Relaxed structures from a DFT study of Si3Ge (P-4m2) with Pb on 2.08% of the Si sites (7.5×10²⁰ cm⁻³); ordered alloy, periodic array of neutral dopants, site beside 2 Si and 2 Ge, at the undoped r2SCAN lattice

They can include metastable forms, forms that only their symmetry keeps from distorting, and reference structures, such as a clean host or a free molecule. Many lattices were held, and may come from another functional.

A doped cell (16 Ge, 1 Pb and 47 Si atoms), relaxed in r2SCAN on the undoped crystal's lattice:
64
Lattice="0 0 -10.9852 7.7711 7.7711 5.4926 7.7711 -7.7711 -5.4926" pbc="T T T"
Si 5.838 -3.891 -12.379
Si 9.714 -3.711 -12.26
Ge 3.887 -3.884 -10.985
Ge 7.748 -3.858 -10.937
Ge 11.68 -3.858 -10.937
Si 7.775 -5.828 -9.575
Si 3.88 -1.933 -9.591
Si 7.752 -1.919 -9.553
Si 11.675 -1.919 -9.553
Si 7.796 1.943 -9.581
Si 11.632 1.943 -9.581
Si 5.804 -1.918 -8.239
Si 9.714 -1.938 -8.233
Pb 1.943 1.943 -8.239
Si 5.873 1.943 -8.24
Si 9.714 1.943 -8.235
Si 13.554 1.943 -8.24
Si 5.805 -3.867 -6.925
Si 9.714 -3.889 -6.903
Si 5.818 0.005 -6.887
Si 9.714 0.001 -6.891
Si 13.609 0.005 -6.887
Si 5.818 3.88 -6.887
Si 9.714 3.885 -6.891
Si 1.943 -0.174 -6.768
Ge 7.744 -3.862 -5.541
Ge 7.769 -0.002 -5.493
Ge 11.658 -0.002 -5.493
Ge 7.769 3.887 -5.493
Ge 3.909 -0.027 -5.444
Si 7.597 -5.828 -4.218
Si 3.904 -1.966 -4.061
Si 7.776 -1.953 -4.098
Si 11.651 -1.953 -4.098
Si 3.882 1.943 -4.083
Si 7.772 1.943 -4.094
Si 11.656 1.943 -4.094
Si 7.776 5.838 -4.098
Si 5.833 1.943 -2.752
Si 9.714 1.943 -2.75
Si 13.595 1.943 -2.752
Si 5.853 -1.967 -2.746
Si 9.714 -1.898 -2.746
Si 1.943 1.943 -2.746
Si 9.714 5.783 -2.746
Si 5.853 5.853 -2.746
Si 1.943 0.004 -1.41
Si 5.852 -0.019 -1.432
Si 9.714 0.025 -1.404
Si 13.576 -0.019 -1.432
Si 5.852 3.904 -1.432
Si 9.714 3.861 -1.404
Ge 3.913 -0.023 -0.049
Ge 7.773 0.002 0
Ge 11.655 0.002 0
Ge 15.515 -0.023 -0.049
Ge 3.913 3.909 -0.049
Ge 7.773 3.884 0
Ge 11.655 3.884 0
Ge 7.748 7.744 0.049
Si 4.06 1.943 1.275
Si 7.752 5.805 1.432
Si 5.804 5.804 2.746
Si 9.714 5.824 2.752

A doped cell (16 Ge, 1 Pb and 47 Si atoms), relaxed in r2SCAN on the undoped crystal's lattice:
64
Lattice="0 0 -10.9852 7.7711 7.7711 5.4926 7.7711 -7.7711 -5.4926" pbc="T T T"
Pb 7.772 -5.826 -15.076
Si 5.8 -3.865 -12.343
Si 9.744 -3.865 -12.344
Ge 7.773 -7.76 -10.983
Ge 3.862 -3.863 -10.958
Ge 7.772 -3.889 -10.984
Si 7.772 -5.824 -9.585
Si 3.863 -1.914 -9.584
Si 7.772 -1.938 -9.591
Si 11.682 -1.914 -9.583
Si 3.934 1.945 -9.587
Si 7.772 1.946 -9.587
Si 11.61 1.945 -9.587
Si 5.833 -5.826 -8.251
Si 9.712 -5.826 -8.251
Si 5.811 -1.919 -8.269
Si 9.733 -1.919 -8.269
Si 1.939 -1.928 -8.232
Si 13.606 -1.928 -8.232
Si 5.853 1.945 -8.241
Si 9.691 1.945 -8.241
Si 2.123 1.945 -8.115
Si 13.421 1.946 -8.114
Si 5.806 -3.859 -6.946
Si 9.738 -3.859 -6.946
Si 1.973 -0.015 -6.851
Si 5.833 0.003 -6.896
Si 9.712 0.003 -6.896
Si 13.572 -0.015 -6.851
Si 5.833 3.887 -6.897
Si 9.711 3.887 -6.897
Ge 7.772 -3.712 -5.628
Ge 3.897 -3.889 -5.504
Ge 11.648 -3.889 -5.504
Ge 3.911 -0.018 -5.465
Ge 7.772 0.023 -5.489
Ge 11.633 -0.017 -5.465
Ge 3.912 3.909 -5.465
Ge 7.772 3.864 -5.49
Si 3.911 -1.966 -4.091
Si 11.634 -1.966 -4.091
Si 7.772 -1.905 -4.092
Si 3.893 1.945 -4.088
Si 7.772 1.944 -4.086
Si 11.652 1.945 -4.088
Si 7.772 5.793 -4.092
Si 1.962 -1.961 -2.776
Si 5.834 -1.952 -2.739
Si 9.71 -1.952 -2.739
Si 5.83 1.945 -2.743
Si 9.714 1.945 -2.743
Si 1.966 -0.022 -1.453
Si 13.579 -0.021 -1.453
Si 5.828 0 -1.404
Si 9.717 0 -1.404
Si 5.829 3.891 -1.404
Si 9.716 3.891 -1.405
Ge 3.876 0.008 -0.012
Ge 7.772 0.003 -0.005
Ge 11.669 0.008 -0.011
Ge 7.773 3.888 -0.004
Si 7.772 5.83 1.394
Si 5.811 5.81 2.716
Ge 7.772 7.601 5.358
